Computed values

* clean Si(111)-2×2 with adatoms, reaction AsH3(g) → AsH2* + H* (dissociative adsorption; AsH2 goes to the Si adatom and H to the Si rest atom) at an adatom and the nearest rest atom (bare Si and bare Si), 1.54 nm² cell: r2SCAN+rVV10 As-Si bond length of the newly formed bond in the product 2.39 Å, H-Si bond length of the newly formed bond in the product 1.49 Å